crystal; functional; remark; result
CH3C(CH2)CH2/Ru(10-11) adsorption system; optB88-vdW//rev-vdW-DF2; the same calculation in rev-vdW-DF2 missed its lab check; reaction energy of formation from gaseous CH4 and gaseous H2 1.93 eV
Mo(CO)2(NO)/Mo(111) adsorption system; optB88-vdW//rev-vdW-DF2; the same calculation in rev-vdW-DF2 missed its lab check; formation energy relative to Mo(s), CH4(g), H2O(g), NH3(g) and H2(g) 2.30 eV